Calculated properties

AsCrSb4Zr10 [C2], neutral Zr vacancy (V_{Zr}) (6-fold site), 32-site supercell, all Δμ = 0 relative to the elemental phases | r²SCAN+SOC (remark: doubtful: it includes the strain energy of another functional's geometry) | defect formation energy: 0.99 eV
rock salt CrN (001), 6.1-Å-thick slab | GGA-PBEsol (remark: not the ground state) | density of electronic states g(E) within roughly 0.2 eV on either side of the Fermi level: 0.768 states/eV per atom | electron spin polarization in an energy window around EF: 39.75 % | maximum local spin moment: 1.964 μ_B | magnetocrystalline anisotropy energy (MAE, easy axis positive): 0.012 meV/atom | MAE per unit area of the film (positive for easy axis): 0.139 mJ/m² | mL (most magnetic element): -0.028 μ_B
GeHfMo [P31m] | r²SCAN+SOC | density of electronic states g(E) within roughly 0.4 eV on either side of the Fermi level: 0.807 states/eV per atom
AsLa4P3Pd2Pt2 [Imm2] | r²SCAN | mean bond length at the As site for 3-fold coordination: 2.541 angstrom
NRhTi2 (11-20) [R-3m], 8.7-Å-thick slab | HISS (remark: doubtful: it includes the strain energy of another functional's geometry) | surface formation energy: 2.42 J/m2
NiO8Re2 [P-3m1], isolated sheet, 2 ML | LAK | valence band maximum below the vacuum level: 8.19 eV
Y2CI2 [P-3m1] | HSE12s+SOC | theoretical Eg: 0.84 eV
cubic Laves phase Co2Ti | LDA (remark: doubtful: the result may owe much to the strain of another method's geometry) | density of electronic states g(E) within roughly 0.4 eV on either side of the Fermi level: 1.531 states/eV per atom
Al2Mn3Re [Amm2] | LDA | density of electronic states g(E) within roughly 0.4 eV on either side of the Fermi level: 0.704 states/eV per atom
Co5CuPt6, thin (010)-oriented layer, approximately 11 Å in thickness, {110}-oriented in the parent tetragonal frame, nickel in place of the outermost cobalt | GGA-PBEsol | theoretical Eg: 0.00 eV
Nb2Ru, thin (001)-oriented layer, ~10 Å thick, outermost Nb replaced by Ta | HISS | theoretical Eg: 0.00 eV
NbRh [Pmma] | MN15-L | density of electronic states g(E) within roughly 0.4 eV on either side of the Fermi level: 0.876 states/eV per atom
AsBi2La6Te3 [P-1], Ge substitutional on Bi (Ge_{Bi}), on 1 of 6 sublattice sites | HSE | density of electronic states g(E) within roughly 0.4 eV on either side of the Fermi level: 0.332 states/eV per atom
Al3GaIn2N6 [Pm], Si substitutional on N (Si_{N}) (site 2 of 6), 8.33% Si doping | r²SCAN (remark: doubtful) | M_tot per cell: 0.500 μ_B | maximum local spin moment: 0.139 μ_B
PtSi2Ti [Pmn21] | PET-OMat-S (machine-learned potential) | cell volume per atom: 14.5 Å³/atom
wurtsalt N2ZnZr (11-20), 6.5-Å-thick slab | r²SCAN | valence band maximum below the vacuum level: 4.54 eV